Formula  Symmetry  Method  Mean free-carrier plasma frequency ωpl [eV]
In2SbTe  No. 123  r2SCAN, from the Fermi surface  5.92